clean Mo(110) vs. amorphous SiO2 with 4.1 OH/nm², initial uptake of MoCl5 after the inhibitor hexafluoroacetylacetone (enol) (100 Pa; a full layer wherever it stays), precursor at 10 Pa by transition-state theory on rev-vdW-DF2//r²SCAN+rVV10 (no better than guessing on published processes) (remark: this method missed its lab check on sticking probabilities; first steps on ideal surfaces, not a film's selectivity; one patch of a glass that a learned potential made; the limits are for a further step that takes 1 s or no time; the slab has a lower form; this approach missed its lab check on selectivity; uptake on Mo(110) is rough; uptake on SiO2 may be too low) => lower limit of log10 of the uptake rate on Mo(110) over that on SiO2 (400 °C) -11.1, lower limit of log10 of the uptake rate on Mo(110) over that on SiO2 (550 °C) -11.6, upper limit of log10 of the uptake rate on Mo(110) over that on SiO2 (400 °C) -7.8, upper limit of log10 of the uptake rate on Mo(110) over that on SiO2 (550 °C) -6.4